According to DFT-r2SCAN, an In atom (bonded to 5 O; 3.81 Å from the defect) at interstitial H (charge +1; as a hydroxyl; nearest metals Ga at 2.3 Å, Zn at 2.5 Å, In at 2.6 Å, Ga at 3.0 Å and In at 3.2 Å) in amorphous In-Ga-Zn-O (In:Ga:Zn = 2:3:1) (remark: not checked against measurements; a learned potential made the glass; without the cell's charged background, about 0.2 eV higher per unit of positive charge; with the core hole its sign may differ) has an initial-state In 1s core-level binding energy shift relative to the In average in the defect-free film of 0.18 eV and a ΔEB(In 1s, initial state) with respect to the same site in the defect-free cell of -0.09 eV.
According to PW6B95-D3(BJ)//ωB97X-D3(BJ), the gas-phase reaction Hf(CH3O)(MeCp)2(CH3) + cyclo[CH2SiH2CH2SiH2] → Hf(CH2SiH2CH2SiH2OCH3)(MeCp)2(CH3) (second reactant: a molecular model of a carbosilane ring of two Si; surface modeled: a low-k organosilicate) (remark: not checked against measurements) has an enthalpy of reaction at 298 K of -42.8 kJ/mol.
At the DD-PBE0 level, interstitial H in amorphous In-Sn-Zn oxide (In:Sn:Zn = 4:1:1) (mean over samples, Fermi level at the conduction band minimum, against ½H2) (remark: a learned potential made the glass; not checked against measurements) shows a lowest defect formation energy over all sites, charge state +1 of -1.30 eV and a lowest formation energy over sites at charge -1, considering only hydride configurations at -1 of 0.82 eV.
According to DFT-HSE06, Fe on In's site in zinc-blende InP (F-43m) (charge -1, spin 2, about D2d symmetry, nucleus: P with 4 In at 2.56 to 2.57 Å, 6.42 Å from the atom with the most spin, mean of 4 alike) (remark: the isotropic part lacks core polarization) has an A_iso(³¹P) of 4.38 MHz and a b(³¹P) (A∥ = a + 2b) of 0.66 MHz.
At the HISS level, a Si dangling bond (backed by three Si, a model of the Pb1 centre) with added S near the interface of interface between Si4O5N2 and Si(001) (1.1 Å into the Si from interface 2) (remark: one site in one model; a lower structure may be missing; the passivant also bonds to other atoms; the same calculation in HSE06 missed its lab check) shows a (+1/0) charge transition level above the Si VBM of 0.74 eV and a (0/-1) charge transition level above the Si VBM of 1.05 eV.
According to ωB97M-V//ωB97X-D3(BJ), the gas-phase dissociation MnCp(CO)2(PF3) → Mn(CO)2(PF3) + Cp (remark: not checked against measurements; the double hybrid and the other functionals disagree) has a bond cleavage energy at 0 K of 4.78 eV.
According to r2SCAN+rVV10, the etch step (*O)2SiF2 + HCl(g) → (*O)SiClF2 + *OH (HCl breaking the Si-O back bond; once the site has reacted with 1 HF) on α-cristobalite SiO2(101) with a surface NH2 density of 4.9 nm⁻² (1.63 nm² cell) (remark: the surface is metastable, as it has a lower form) has a ΔE_ZPE of the transition state vs. separated reactants of 0.06 eV and a change in zero-point energy from the separated reactants to the product of 0.13 eV.
According to HSE06 on r2SCAN geometries, a Zn atom (bonded to 4 O; 3.66 Å from the defect) at an O vacancy holding two H (charge +2; as one H on metal and a hydroxyl; the missing O was bonded to 2 Ga and 1 Zn; nearest metals Ga at 1.5 Å, Zn at 2.4 Å, Ga at 2.5 Å, Zn at 3.1 Å and Zn at 3.3 Å) in amorphous Ga-Zn oxide (Ga:Zn = 1:1) (remark: such values missed their lab check; a learned potential made the glass) has a ⁶⁷Zn quadrupolar coupling constant C_Q of 31.1 MHz.